According to r²SCAN, a Ga atom (bonded to 4 O; 2.91 Å from the defect) at interstitial H (charge +1; as a hydroxyl; nearest metals Ga at 2.4 Å, Zn at 2.4 Å, Ga at 2.9 Å, Zn at 3.0 Å and In at 3.3 Å) in amorphous In-Ga-Zn-O (In:Ga:Zn = 2:1:2) (remark: such values missed their lab check; a learned potential made the glass) has a quadrupole coupling C_Q of ⁷¹Ga of 14.2 MHz and a field-gradient asymmetry η of 0.39.
At the r²SCAN-D4/SMD//B3LYP-D4 level, the aqueous cleavage of the Sn-O bond of Sn(OH)3-OSn(OH)3 (a cluster model of SnO2) by acetic acid (3 further explicit waters, etchant at 1 mol/L, a path on which the metal first binds the new group) (remark: this method missed its lab check; the metal has fewer neighbors than in many solids, so may react far more easily than its film; the metal may hold too few waters; ωB97M-V's barriers on metals are below measured ones; forms with a further bridge, which can be much lower, were left out) shows a Gibbs energy barrier at 25 °C (largest rise from the reactants or any minimum reached first, even off the path) of 48.2 kJ/mol and a log10 of the Eyring rate per bond in s⁻¹ (25 °C, 1 mol/L of etchant) of 4.3.
According to r²SCAN+rVV10, NH2 adsorbate on the (110) face of fluorinated rutile GeO2, 5.6 terminal F/nm² and 5.6 bridging F/nm² (coverage 0.93 per nm², intact) (remark: not checked against measurements; depends on the slab's thickness) has an adsorption energy (negative if bound) of -0.30 eV.
According to r²SCAN+rVV10, the band of the symmetric Ru-O stretch of O bonded to three Ru and Ti (the lower in wavenumber of 2 such; one mode per cell) at the reacting site after the step TiCl4 → TiCl3* + Cl* on ruthenium(0001) carrying a quarter monolayer of oxygen in hcp hollows, (2×2) (1.0 nm² cell) (remark: the product may have lower forms) has a mean length of the stretching bonds of 2.184 Å and a Cartesian force constant between the bond's two atoms (along the bond) of 1.8 eV/Å².
At the r²SCAN+rVV10 level, initially bare diamond(100), with symmetric dimers (2×1), after adsorbing 4.0 HCl per nm² (1.01 nm² cell) (remark: r2SCAN+rVV10's magnetism here may be an artefact) shows a mean Bader charge (added H bonded to 1 C) of 0.06 e and a mean H-C bond length (added H bonded to 1 C) of 1.089 Å.
At the PW6B95-D3(BJ)//ωB97X-D3(BJ) level, the gas-phase ligand exchange SiH2I2 + Si(CH3)3(N(CH3)2) → SiHI2N(CH3)2 + SiH(CH3)3 (remark: not checked against measurements) shows a reaction enthalpy at 298 K of -18.1 kJ/mol.
According to ωB97M-V/C-PCM//B3LYP-D4, the aqueous cleavage of the Zn-O bond of Zn(OH)(H2O)2-OZn(OH)(H2O)2 (a cluster model of an oxide of In, Ga, Zn or Sn, such as IGZO or ITO) by two HF (3 further explicit waters, etchant at 1 mol/L, its parts already together, a path on which the metal first binds the new group) (remark: this method missed its lab check; the change with temperature is unreliable; the metal has fewer neighbors than in many solids, so may react far more easily than its film; the metal may hold too few waters; ωB97M-V's barriers on metals are below measured ones; forms with a further bridge, which can be much lower, were left out) has a log10 of the Eyring rate per bond in s⁻¹ (80 °C, 1 mol/L of preassociated etchant) of 5.5.
At the HSE06 ΔSCF on r²SCAN geometries level, an In atom (neighbours O at 2.08, 2.13, 2.22, 2.26, 2.27 and 2.58 Å; nearest metal In at 3.17 Å; 2.59 Å from the defect) at interstitial H (charge +1; as a hydroxyl; nearest metals Ga at 2.4 Å, Zn at 2.4 Å, Zn at 2.6 Å, In at 2.6 Å and In at 2.7 Å) in amorphous In-Ga-Zn oxide (In:Ga:Zn = 3:2:1) (remark: not checked against measurements; a learned potential made the glass; without the cell's charged background, about 0.2 eV higher per unit of positive charge) shows a core-level In 3d binding-energy shift (relative to its element's mean in the defect-free film) of 0.29 eV.
According to r²SCAN on HSE06 geometries, the beryllium-titanium pair (Be_Si–Ti_Si) in 4H-SiC (4H polytype, charge -1, spin 1/2, on the hexagonal site of Si and the quasi-cubic site of Si, about C1 symmetry, nucleus: Si with 4 C at 1.86 to 1.90 Å, 1.86 Å from the atom with the most spin, the 3rd highest in isotropic coupling's size of 3 such) (remark: the isotropic part lacks core polarization) has an isotropic ²⁹Si hyperfine coupling a of 23.1 MHz and an axial ²⁹Si hyperfine coupling b (A∥ = a + 2b) of 0.58 MHz.
At the r²SCAN on a learned potential's geometries level, a single He atom inserted into amorphous Ru50Ta50 (mean over cells) (remark: a learned potential made the glass; too high, as those sites weren't relaxed in DFT) shows a median energy of its other sites above the most stable of 1.22 eV.
At the r²SCAN+rVV10 level, the etch step (*Ge)Ge(OH)3 + H2O(g) + NH3(g) → *GeH + Ge(OH)4(g) + NH3(g) (H2O breaking the last Ge-Ge back bond, with NH3 as the proton's relay; once the site has reacted with 2 H2O) on (100) germanium with a 2×1 dimer reconstruction and every dimer atom singly H-terminated (1.28 nm² cell) (remark: its k-points omit Γ, so the gap may be too wide) shows a highest occupied level of the slab (before the step, relative to vacuum) of -4.89 eV and a lowest unoccupied level of the slab (before the step, relative to vacuum) of -3.40 eV.
At the r²SCAN+rVV10 level, a 4-atom Al cluster on hydroxylated monoclinic HfO2(-111), with 2.3 terminal OH and 2.3 bridging OH per nm² (unreacted with the surface) (remark: this method missed its lab check; the flat form isn't level) shows an energy of the heaped or upright form less the flat-lying form of -0.05 eV.
According to r²SCAN, an O atom (bonded to 2 Ga and 1 Zn; 2.85 Å from the defect) at an O vacancy with one H 4.0 Å away (charge -1; as H on metal; the missing O was bonded to 1 Ga and 2 Zn; the metals nearest to the vacant site are Zn at 1.4 Å, Zn at 1.7 Å, Ga at 2.1 Å, Ga at 3.1 Å and Zn at 3.2 Å) in amorphous Ga-Zn oxide (Ga:Zn = 1:2) (remark: not checked against measurements; a learned potential made the glass; metals trap two of the electrons, and in HSE06 such forms are almost never as stable as charge +1; without the cell's charged background, about 0.2 eV higher per unit of positive charge; with the core hole its sign may differ) has an initial-state O 1s binding-energy shift (relative to its element's mean in the defect-free film) of 0.06 eV and an initial-state O 1s binding-energy shift (relative to the same atom without the defect) of 0.06 eV.
At the r²SCAN with half a core hole level, an O atom (neighbours Ga at 1.95 Å (which has 5 O), Ga at 2.05 Å (5 O), In at 2.19 Å (5 O), In at 2.29 Å (6 O)) in amorphous In-Ga-Zn-O (In:Ga:Zn = 2:2:1) (defect-free, quenched sample 7, 1 eV broadening, energy scale calibrated to ZnO's measured peak) (remark: such values missed their lab check; a learned potential made the glass) shows an onset of the O K-edge absorption (where the cross-section reaches 0.25 Mb) of 532.17 eV, a centroid of the O K-edge absorption (over 528 to 548 eV) of 538.91 eV, a peak energy of the O K-edge absorption (1st of 3 peaks) of 534.9 eV, a peak energy of the O K-edge absorption (2nd of 3 peaks) of 537.8 eV and a peak energy of the O K-edge absorption (3rd of 3 peaks) of 541.9 eV.
At the r²SCAN+rVV10 level, a loss peak (mostly the O-H stretch of weakly hydrogen-bonded OH bonded to Hf and Si) in the infrared difference spectrum (after less before, reacting groups only, field normal to the surface, 20 cm-1 line width) of the step (O)2HfCl2* + H2O → (O)2HfCl(OH)* + HCl (earlier: HfCl4 binds at O-H and loses Cl as HCl, then the grafted group loses Cl as HCl to another O-H) on amorphous SiO2 with 4.1 OH per nm² (1.5 nm² cell) (remark: such values missed their lab check in r2SCAN+rVV10; one small patch, and a learned potential made the glass; the product may have lower forms) shows a harmonic wavenumber of 3655 cm-1.
According to HSE, a lead atom occupying a zinc lattice site in MgZn7Se8 (F-43m) (an ordered alloy, on the 4b site with 4 Se neighbours at a mean 2.47 Å) (remark: spin-orbit coupling matters here, and is left out; the host's gap may be too narrow) has a transition level above valence band (+2/+1) of 0.42 eV, a transition level below conduction band (+2/+1) of 2.07 eV, a transition level above valence band (+1/0) of 1.00 eV and a transition level below conduction band (+1/0) of 1.49 eV.
According to HISS, Zn on Hf's site near the interface of amorphous HfO2 on amorphous InGaZn4O7 (1.1 Å into the amorphous HfO2 from interface 2, at a site bonded to 6 O) (remark: one site in one model; involves a charge at which the stack's own anions bond to each other; not converged with the cell's size; the same calculation in HSE06 missed its lab check) has a transition level above valence band of amorphous InGaZn4O7 (0/-2) of 1.80 eV.
According to RPBE//r²SCAN+rVV10, the removal of one surface atom as H2O(g) on fluorinated MgO(111) with 13.1 bridging F per nm² and 4.4 adsorbed HF per nm² (0.92 nm² cell) (remark: not checked against measurements; a rebuilt layer, which a real surface needn't reach; an upper bound) has a removal energy (at the easiest site found, with any ligands taken from the surface) of 2.11 eV.
According to r²SCAN-D4/SMD//B3LYP-D4, Si-N bond breaking in silicon nitride (modeled by the cluster Si(OH)2F-NHSiH3) by an aqueous etchant of HF plus HCl (3 further explicit waters, etchant at 1 mol/L, its parts already together, associative path) (remark: this method missed its lab check) has a Gibbs energy of the reactant complex relative to the separated reactants (25 °C) of 13.4 kJ/mol, a Gibbs energy of the first transition state relative to the separated reactants (Si-F forms, 25 °C) of 29.4 kJ/mol, a Gibbs energy of the intermediate relative to the separated reactants (adduct, 25 °C) of -24.4 kJ/mol, a Gibbs energy of the second transition state relative to the separated reactants (Si-N breaks, 25 °C) of -13.8 kJ/mol and a Gibbs energy of the product complex relative to the separated reactants (25 °C) of -67.0 kJ/mol.
At the ωB97M-V/SMD//B3LYP-D4 with no outer waters level, [Sc(C2O4)2(H2O)3]⁻ dissolved in water (pentagonal bipyramidal, singlet, ligand bound by 4 carboxyl O; ligand, in any protonation state: oxalate) shows a HOMO energy of -9.804 eV, a LUMO energy (may be a diffuse state) of 0.604 eV, a continuum solvation energy of -464.4 kJ/mol and a dipole moment (about the center of mass) of 23.47 D.
According to r²SCAN, C on Si's site near the interface of nitrided SiO2 on the polar faces of 4H-SiC (2.7 Å into the amorphous SiO2 from interface 2, the C face, (000-1), of 4H-SiC against nitrided SiO2, at a site bonded to 4 O, Fermi level at the VBM of 4H-SiC, against graphite and Si) (remark: one site in one model; not checked against measurements) has a formation energy (charge 0) of 6.97 eV.
According to HSE, O_i near the a-HfO2/a-SiO2 interface (1.3 Å into the amorphous HfO2 from interface 1, bonded to 3 Hf at charge +1, bonded to 1 Hf + 1 Si at charge -2) (remark: one site in one model; includes a wider rearrangement of the stack; the defect moves or rebonds away from this site; not converged with the cell's size; its depth differs with its charge; this method missed its lab check) has an effective correlation energy U (charge 0) of 1.76 eV and an effective correlation energy U (charge -1) of -1.06 eV.
At the RPBE//rev-vdW-DF2 level, the surface dissociation step CH3CH(CH3)C(CH3)CH3* + * → CH3C(CH3)C(CH3)CH3* + H* on Al/Ru-terminated RuAl(110) (remark: not checked against measurements) shows a reaction energy (each species adsorbed separately) of -0.51 eV.
At the harmonic transition-state theory on RPBE//rev-vdW-DF2 level, the reaction Hf(MeCp)N* → HfN* + (MeCp)* on Hf/N-terminated HfN(100) (remark: DFT didn't follow the whole path) shows a log10 of the forward rate constant in s⁻¹ (200 °C) of -1.0, a log10 of the forward rate constant in s⁻¹ (300 °C) of 1.3, a log10 of the forward rate constant in s⁻¹ (400 °C) of 3.0 and a log10 of the backward rate constant in s⁻¹ (300 °C, per site at unit coverages) of 7.7.
At the HSE06 on r²SCAN geometries level, an O atom (bonded to 2 In and 2 Zn; 2.88 Å from the defect) at an O vacancy holding two H (charge 0; as two H on metals; the missing O was bonded to 3 In and 1 Zn; nearest metals In at 2.1 Å, In at 2.1 Å, Zn at 2.3 Å, In at 2.5 Å and Zn at 2.9 Å) in amorphous In-Ga-Zn-O (In:Ga:Zn = 3:1:1) (remark: such values missed their lab check; a learned potential made the glass) shows a quadrupole coupling C_Q of ¹⁷O of 2.86 MHz.
At the transition-state theory on r²SCAN+rVV10 with PBEsol's prefactor level, one copper adatom on a 1×1 commensurate cobalt overlayer two atomic layers thick on Rh(111) (remark: not checked against measurements; the search for paths was incomplete; a lower site may have been missed; the adatom is metastable, as it's lower once it enters or rearranges the surface; the added element's arrangement is assumed; only a scale, as the barrier is under 3 kT) shows a rate per path of hopping in the easiest direction (250 °C) of 1.7e+11 s⁻¹ and a rate per path of hopping in the easiest direction (400 °C) of 3e+11 s⁻¹.
According to LAK + Landauer transport, S at the Σ3 (111)[1-10] symmetric tilt grain boundary in bcc W (interstitial, 5.75 solute atoms per nm²) (remark: the same calculation in r2SCAN missed its lab check on pure metals' clean boundaries; the solute changed the boundary's structure; the functionals differ widely on the added resistance; may not be converged) has a specific resistance added to the clean boundary's of 0.34 fΩ m², a specific resistance of 2.02 fΩ m², a mean electron reflection probability of 59.8 % and a Landauer conductance per area of 0.2964 ×10¹⁵ S/m².
At the r²SCAN level, an In atom (neighbours O at 2.09, 2.15, 2.16, 2.23 and 2.27 Å; nearest metal Ga at 3.12 Å; 3.55 Å from the defect) at an O vacancy (charge +2; the missing O was bonded to 2 In and 1 Ga; nearest metals Ga at 2.0 Å, In at 2.2 Å, In at 2.6 Å, In at 3.0 Å and Ga at 3.4 Å) in non-crystalline In-Ga oxide of metal composition In:Ga = 2:1 (remark: not checked against measurements; a learned potential made the glass; without the cell's charged background, about 0.2 eV higher per unit of positive charge; with the core hole its sign may differ) shows an initial-state In 1s binding-energy shift (relative to its element's mean in the defect-free film) of 0.30 eV and an initial-state In 1s binding-energy shift (relative to the same atom without the defect) of 0.46 eV.
According to r²SCAN-D4/SMD//B3LYP-D4, the aqueous cleavage of the Si-Si bond of SiH(SiH3)(OH)-SiH3 (a cluster model of silicon) by F⁻ with NH4⁺ (3 further explicit waters, etchant at 1 mol/L, its parts already together, associative path) (remark: this method missed its lab check) has a Gibbs energy of the product complex relative to the separated reactants (25 °C) of -69.1 kJ/mol.
According to r²SCAN, a cerium atom occupying an aluminum lattice site in ScAl7N8 (Cm) (an ordered alloy, on the 2a site with 4 N neighbours at a mean 1.91 Å) (remark: this charge state isn't settled) has a distance from the Ce atom to its nearest neighbour, N (charge +2) of 2.13 Å and a displacement of the Ce atom from the lattice site (charge +2) of 0.17 Å.
According to r²SCAN+rVV10, a C atom (in C16H40N4Ta, which has no bond to the surface; bonded to 3 H and C; one of 9 alike) of reacted Ta(NtBu)(NEt2)3 (turned into C16H40N4Ta (with H from the slab, with no bond to the surface)) on β-Si3N4(0001) with 6.0 OH and 6.0 NH per nm² (coverage 0.67 per nm²) (remark: the surface is metastable, as it has a lower form; other products may be lower) has a bond length C-H of 1.09 Å, a bond length C-C of 1.53 Å and a height above the adsorbate-free surface's top heavy atom of 7.1 Å.
At the HSE level, an O atom (bonded to 1 H at 0.98 Å and 2 Al at 1.86 to 1.93 Å; bonded to the added H; 2.3 Å into the amorphous Al2O3 from the interface) at an O vacancy with added 2 H (charge +2; 1.0 Å into the amorphous Al2O3 from the interface) in a stack of Al2O3-on-silicon system with (001) substrate orientation (remark: one small model of the interface; includes a wider rearrangement of the stack; the passivant doesn't stay bonded at the defect) shows an intrinsic-atomic-orbital (IAO) charge of O (ground state) of -0.77 e.